Calculated properties

* a P vacancy near the interface of Al2O3 on In-terminated InP(001), 4.9 Å into the InP from interface 2, the lower cation-terminated (001) face of InP against Al2O3, at a site bonded to 4 In: TASK (remark: one site in one model; one charge is only metastable; the same calculation in HSE06 missed its lab check) energy of the +3/+1 transition level relative to the valence-band edge of InP -0.09 eV, energy of the +2/+1 transition level relative to the valence-band edge of InP -0.30 eV